* NaGaTe2 (space group I4/mcm): r²SCAN, of the electrons alone, at long wavelengths birefringence 0.481, refractive index 2.892
* BaSb2Se4 (space group P21/c): r²SCAN, of the electrons alone, at long wavelengths birefringence 0.536, refractive index 3.109
* Mg3H4F2 (space group C2/m): HSE06, of the electrons alone, at long wavelengths birefringence 0.170, refractive index 1.469
* cadmium silicon phosphide (space group Pca21): r²SCAN, of the electrons alone, at long wavelengths birefringence 0.028, refractive index 3.097; vs measured: CdSiP2 (I-42d): size of the birefringence = 0.051 (at 2066 nm, 300 K, negative birefringence (ne < no)), refractive index = 3.379 (at 632.8 nm, along c, 300 K)
* Ba2SrI6 (space group P-62m): r²SCAN, of the electrons alone birefringence 0.045, refractive index 2.051
* PdSeS (space group P212121): r²SCAN, of the electrons alone, at long wavelengths birefringence 1.242, refractive index 3.650
* ScOAt (space group Pmmn): r²SCAN, of the electrons alone birefringence 0.452, refractive index 2.278
* ReTeS (space group F-43m): r²SCAN, of the electrons alone, at long wavelengths birefringence 0.000, refractive index 3.935
* MoP2H (space group R-3m): r²SCAN, of the electrons alone, at long wavelengths birefringence 1.664, refractive index 3.900
* NaGaSeS (space group Fmmm): r²SCAN, of the electrons alone, at long wavelengths birefringence 0.392, refractive index 2.326
* BeSiF6 (space group R-3): r²SCAN, of the electrons alone, at long wavelengths birefringence 0.002, refractive index 1.446
* TlPt2S3 (space group P63mc): r²SCAN, of the electrons alone, at long wavelengths birefringence 0.422, refractive index 3.505
* RbB2F7 (space group Cm): r²SCAN, of the electrons alone, at long wavelengths birefringence 0.009, refractive index 1.312
* B1 thallium(I) chloride: r²SCAN, of the electrons alone, at long wavelengths birefringence 0.000, refractive index 2.049; vs measured: TlCl (Pm-3m): refractive index = 2.136 (n_infinity, electronic long-wavelength limit)
* Cs2CdPb4 (space group Imm2): r²SCAN, of the electrons alone, at long wavelengths birefringence 1.290, refractive index 3.006
* K4Po2Te (space group R-3m): r²SCAN, of the electrons alone, at long wavelengths birefringence 0.897, refractive index 2.208
* Na2TiTeO6 (space group R3): HSE06, of the electrons alone, at long wavelengths birefringence 0.304, refractive index 1.823
* NaPt2Se3 (space group R-3m): r²SCAN, of the electrons alone, at long wavelengths birefringence 1.058, refractive index 3.271
* Ti(SCN)2S (space group P1): r²SCAN, of the electrons alone, at long wavelengths birefringence 0.928, refractive index 2.383
* zirconium tetrabromide (space group I4/mmm): r²SCAN, of the electrons alone, at long wavelengths birefringence 0.016, refractive index 2.189
* KB2F7 (space group P1): r²SCAN, of the electrons alone, at long wavelengths birefringence 0.014, refractive index 1.335
* Tl2PbW2O8 (space group R-3m): r²SCAN, of the electrons alone, at long wavelengths birefringence 0.048, refractive index 2.050
* LiSnBr3 (space group R3c): r²SCAN, of the electrons alone, at long wavelengths birefringence 0.038, refractive index 2.087
* Pb2ThGe2O8 (space group R-3m): r²SCAN, of the electrons alone, at long wavelengths birefringence 0.086, refractive index 2.200
* sodium tetrachlorobismuthate (space group P-1): r²SCAN, of the electrons alone, at long wavelengths birefringence 0.164, refractive index 1.936
* CaThF6 (space group P321): HSE06, of the electrons alone, at long wavelengths birefringence 0.014, refractive index 1.563
* K4HfTe3Cl2 (space group C2/m): r²SCAN, of the electrons alone, at long wavelengths birefringence 0.503, refractive index 2.202
* NaScS2 (space group R3m): r²SCAN, of the electrons alone, at long wavelengths birefringence 0.383, refractive index 2.339
* K2NbO3F (space group I4mm): r²SCAN, of the electrons alone, at long wavelengths birefringence 0.310, refractive index 1.863
* Tl3InBrCl3 (space group R3m): r²SCAN, of the electrons alone birefringence 0.002, refractive index 2.366
* TaNbO2Cl4 (space group P-1): r²SCAN, of the electrons alone birefringence 0.548, refractive index 2.224
* Tl2ThSnTe4 (space group Imma): r²SCAN, of the electrons alone, at long wavelengths birefringence 0.116, refractive index 3.547